DFT results

## bare Ni(111) substrate, ordered monolayer of the carboxylic acid C12H24O2 (R-COOH → RCOO* + ½ H2, R = undecyl), 5.5 molecules per square nanometre, with 2 in the computational cell
r2SCAN+rVV10 on rev-vdW-DF2 geometries results
remark: not checked against measurements; uncertain by about 0.2 μB
adsorbate-induced shift in the spin moment of the FM slab: 0.0 μB per molecule